Crystal  Symmetry  System  Theory  Remark  Result
diamond-cubic Ge  Fd-3m  vacancy of Ge, net spin 1 μB at charge -1 and 2 μB at charge -2, in a metastable form at charge -1  hybrid DFT (HSE06)  the spin is unsure; less sure for a partly filled level; depends on the cell's size; such barriers missed their lab check, and real ones can be far lower  classical capture barrier from the configuration-coordinate curves (electron capture at charge -1) 1.06 eV; Marcus capture barrier (electron capture at charge -1) 2.20 eV; Marcus capture barrier (hole capture at charge -2) 1.13 eV
non-crystalline Ga-Zn oxide of metal composition Ga:Zn = 5:1  -  Ga atom (neighbours O at 1.90, 1.95, 1.96, 2.00, 2.02 and 2.05 Å; nearest metal Ga at 2.78 Å; 4.7 Å from the defect) at an O vacancy holding one H (charge 0; as H on metal; the missing O was bonded to 3 Ga; nearest metals Ga at 1.6 Å, Ga at 1.8 Å, Ga at 2.3 Å, Ga at 3.4 Å and Ga at 3.5 Å)  HSE06 on r2SCAN geometries  not checked against measurements; a learned potential made the glass; this method's Ga and In couplings were 30 to 70% too small in two measured radicals; the isotropic part lacks core polarization; this form is never the stable one in HSE06  isotropic ⁶⁹Ga hyperfine coupling 62.4 MHz; principal ⁶⁹Ga hyperfine value (smallest in size) 59.6 MHz; principal ⁶⁹Ga hyperfine value (middle in size) 59.7 MHz; principal ⁶⁹Ga hyperfine value (largest in size) 67.9 MHz
bond-breaking attack by aqueous F⁻, with NH4⁺ present, on the Si–O bond of the low-k SiOCH model cluster Si(OSiH3)2(CH3)–OSiH3  -  associative mechanism, 3 additional explicit waters, preformed etchant complex at 1 mol/L  ωB97M-V/SMD//B3LYP-D4  this method missed its lab check  Gibbs energy of the reactant complex relative to the separated reactants (25 °C) 35.3 kJ/mol; Gibbs energy of the first transition state relative to the separated reactants (Si-F forms, 25 °C) 54.2 kJ/mol; Gibbs energy of the intermediate relative to the separated reactants (adduct, 25 °C) 46.8 kJ/mol; Gibbs energy of the second transition state relative to the separated reactants (Si-O breaks, 25 °C) 76.0 kJ/mol; Gibbs energy of the product complex relative to the separated reactants (25 °C) 57.9 kJ/mol
gas-phase dissociation Si(NsBu2) → Si + NsBu2  -  -  r2SCAN-D4//ωB97X-D3(BJ)  not checked against measurements  bond dissociation energy at 0 K 3.65 eV